Calculated properties

HSE06 gives chromium at the zirconium position in baddeleyite (zirconium dioxide) (charge -2, spin 2, about C1 symmetry, nucleus: Zr with 7 O at 2.05 to 2.32 Å, 3.52 Å from the atom with the most spin) (remark: hardly checked against measurements for such a metal; the isotropic part is numerically unsure by about 3 MHz; the isotropic part lacks core polarization) a ⁹¹Zr Fermi contact term A_iso of -0.92 MHz.